DFT results

Task: estimate the HSE06 hybrid DFT result for BaCl₄Sr (space group P4/mmm) (+0.8% isotropic strain within the (110) plane).
Answer: calculated band gap 6.38 eV

Task: estimate the HISS result for MnAu2Ag6 (space group P-1) (+1% uniaxial strain along [100]).
Answer: calculated band gap 0.00 eV

Q: What does DFT-LDA give for STaTe₃Ti (space group P3m1) (constrained to the ZrTaSTe₃ lattice)?
A: The calculated band gap is 0.00 eV.

Task: estimate the DFT (PBEsol) result for Cu₂LuO₂ScSe₂ (space group P4mm) (under an applied pressure of 10 GPa).
Answer: calculated band gap 1.49 eV

Q: What does HISS give for Co₃FeNi₄ (space group Cm)?
A: The calculated band gap is 0.00 eV.

Task: estimate the DFT (PBEsol) result for AuBiS (space group P1).
Answer: calculated band gap 0.00 eV

Task: estimate the EV93 result for As₆Ge₃Mg₄P₂Si (space group P1).
Answer: calculated band gap 1.60 eV

Q: What does HSE12 give for Mo (molybdenum) (space group Fd-3m)?
A: The calculated band gap is 0.00 eV.
In the lab, Mo (Im-3m) shows a band gap of 0 eV (a metal, no gap).